First-principles data

the loss of one H atom from adsorbed CH3CNHCH to the Ru(0001) surface, leaving CH3CNHC* and H* was studied in rev-vdW-DF2, where its C-H separation at the saddle point for the dissociating bond equals 1.55 Å, its magnitude of the imaginary frequency at the transition state in the rigid-slab approximation equals 834 1/cm, its total net Bader charge of the adsorbed species in the TS geometry equals -0.60 e and its ZPVE correction to the forward barrier height equals -0.17 eV.